Computed values

## SrCaGe (1 0 0) (space group P4/nmm), film thickness 17.1 Å
HSE06 results
theoretical smallest valence-to-conduction band gap at the same k-point: 0.626 eV